When Nb3 Te6 V1 (No. 182) is calculated with r2SCAN+rVV10, the states at the Fermi level per eV per atom of its element (Nb 4d) is 0.17, the states at the Fermi level per eV per atom of its element (V 3d) is 0.40, the states at the Fermi level per eV per atom of its element (Te 5s) is 0.006 and the states at the Fermi level per eV per atom of its element (Te 5p) is 0.044.